Calculated properties

r2SCAN molecular dynamics predicts that one impact of a neutral 5 eV F atom on Si(100)-(2×1), with one F on each dimer atom (incident along the normal, aimed at a point 0.1 Å from the highest Si atom, on a line that passes 0.59 Å from F 1.5 Å above the top and 0.10 Å from Si at the top, slab at 0 K, depths below the host's highest atom, negative above it) (remark: the total energy wasn't well conserved; one trajectory, not a mean) has a projectile kinetic energy E_k at time 1.2 fs of 5.23 eV, a projectile kinetic energy E_k at time 9.9 fs of 5.16 eV, a projectile kinetic energy E_k at time 18.8 fs of 4.16 eV, a projectile kinetic energy E_k at time 32.9 fs of 1.38 eV, a projectile kinetic energy E_k at time 48.7 fs of 1.66 eV and a projectile kinetic energy E_k at time 66.1 fs of 1.54 eV.

r2SCAN molecular dynamics predicts that one impact of a neutral 25 eV H atom on bare TiN(100) surface (incidence angle 0° from the normal, aimed 0.1 Å from the highest Ti, line passing an Ti (depth 0.2 Å) at 0.10 Å and an N (depth 2.2 Å) at 0.10 Å, 0 K, depths below the host's topmost atom, negative if above) (remark: the pseudopotentials make the closest collision's repulsion too high; one trajectory, not a mean; leaves out the loss to the electrons, which may be larger) has a projectile kinetic energy E_k at time 0.1 fs of 25.67 eV, a projectile kinetic energy E_k at time 1 fs of 26.40 eV, a projectile kinetic energy E_k at time 1.9 fs of 26.46 eV, a projectile kinetic energy E_k at time 2.8 fs of 17.33 eV, a projectile kinetic energy E_k at time 3.5 fs of 0.50 eV and a projectile kinetic energy E_k at time 4.5 fs of 21.37 eV.